Calculated properties

Q: What does r2SCAN with semicore states give for a Zn atom (bonded to 4 O at 1.91 to 2.01 Å) (the higher in coupling of 2 such) in melt-quenched amorphous InGaZnO4 (quench rate 3 K/ps) (defect-free, quenched sample 8) (remark: such values missed their lab check; a learned potential made the glass)?
A: The quadrupole coupling C_Q of ⁶⁷Zn is 17.9 MHz.

Q: What does DFT (r2SCAN) give for a Zn atom (bonded to 3 O and 1 H; to 4 O without the defect; 1.81 Å from the defect) at an O vacancy holding one H (charge +1; as H on metal; the missing O was bonded to 2 In and 2 Zn; nearest metals Zn at 1.8 Å, Zn at 2.0 Å, In at 2.3 Å, In at 2.6 Å and Ga at 3.4 Å) in amorphous 2:1:1 indium-gallium-zinc oxide (remark: such values missed their lab check; a learned potential made the glass)?
A: The quadrupole coupling C_Q of ⁶⁷Zn is -15.0 MHz and the field-gradient asymmetry η is 0.86.

Q: What does DFT (r2SCAN) give for a Zn atom (bonded to 4 O; 2.96 Å from the defect) at an O vacancy holding one H (charge +1; as H on metal; the missing O was bonded to 2 Ga and 2 Zn; nearest metals Zn at 1.8 Å, Zn at 2.0 Å, Ga at 2.5 Å, Zn at 3.0 Å and Ga at 3.0 Å) in amorphous GaZnO_x (Ga/Zn = 1/1) (remark: such values missed their lab check; a learned potential made the glass)?
A: The quadrupole coupling C_Q of ⁶⁷Zn is -22.4 MHz and the field-gradient asymmetry η is 0.40.

Q: What does LAK on r2SCAN geometries give for a Zn atom (neighbours O at 1.92, 1.98 and 2.00 Å; H at 1.71 Å; nearest metal Zn at 2.85 Å; 1.71 Å from the defect) at an O vacancy holding one H (charge +1; as H on metal; the missing O was bonded to 4 Zn; nearest metals Zn at 1.8 Å, Zn at 1.8 Å, Zn at 2.4 Å, Zn at 2.9 Å and Zn at 3.1 Å) in amorphous InZnO_x (In/Zn = 1/5) (remark: such values missed their lab check; a learned potential made the glass)?
A: The quadrupole coupling C_Q of ⁶⁷Zn is -10.6 MHz and the field-gradient asymmetry η is 0.72.

Task: estimate the DFT (r2SCAN) result for a Zn atom (bonded to 5 O; 3.85 Å from the defect) at interstitial H (charge +1; as a hydroxyl; nearest metals Ga at 2.5 Å, Zn at 2.5 Å, Zn at 2.6 Å, Zn at 2.7 Å and In at 2.8 Å) in amorphous 1:1:4 indium-gallium-zinc oxide (remark: such values missed their lab check; a learned potential made the glass).
Answer: quadrupole coupling C_Q of ⁶⁷Zn 29.4 MHz and field-gradient asymmetry η 0.83

Q: What does DFT (r2SCAN) give for a Zn atom (bonded to 4 O at 1.93 to 2.07 Å) in amorphous InZnO_x (In/Zn = 1/3) (defect-free, quenched sample 1) (remark: such values missed their lab check; a learned potential made the glass)?
A: The quadrupole coupling C_Q of ⁶⁷Zn is 12.3 MHz and the field-gradient asymmetry η is 0.10.

Task: estimate the HSE06 on r2SCAN geometries result for a Zn atom (bonded to 5 O; to 4 O without the defect; 3.93 Å from the defect) at interstitial H (charge -1; as a hydroxyl; nearest metals Zn at 2.3 Å, Zn at 2.5 Å, Zn at 2.6 Å, In at 2.9 Å and Zn at 2.9 Å) in amorphous In-Ga-Zn oxide (In:Ga:Zn = 1:1:2) (remark: such values missed their lab check; a learned potential made the glass; it may ionize in a larger cell; metals trap two of the electrons, and in HSE06 such forms are almost never as stable as charge +1; includes a lasting rearrangement of the glass).
Answer: quadrupole coupling C_Q of ⁶⁷Zn -16.5 MHz

Q: What does DFT (r2SCAN) give for a Zn atom (bonded to 4 O at 1.91 to 2.09 Å) in amorphous 5:1:6 indium-gallium-zinc oxide (defect-free, quenched sample 4) (remark: such values missed their lab check; a learned potential made the glass)?
A: The quadrupole coupling C_Q of ⁶⁷Zn is 21.5 MHz and the field-gradient asymmetry η is 0.32.

Task: estimate the r2SCAN with semicore states result for a Zn atom (bonded to 4 O at 1.92 to 2.05 Å) in amorphous In-Ga-Zn oxide (In:Ga:Zn = 1:2:1) (defect-free, quenched sample 4) (remark: such values missed their lab check; a learned potential made the glass).
Answer: quadrupole coupling C_Q of ⁶⁷Zn -21.0 MHz

Task: estimate the LAK on r2SCAN geometries result for a Zn atom (bonded to 4 O; 3.70 Å from the defect) at an O vacancy (charge +2; the missing O was bonded to 1 In, 1 Ga and 2 Zn; nearest metals Ga at 1.9 Å, In at 2.4 Å, Zn at 2.4 Å, Zn at 2.9 Å and Zn at 3.0 Å) in amorphous 3:1:2 indium-gallium-zinc oxide (remark: such values missed their lab check; a learned potential made the glass; includes a lasting rearrangement of the glass).
Answer: quadrupole coupling C_Q of ⁶⁷Zn 17.1 MHz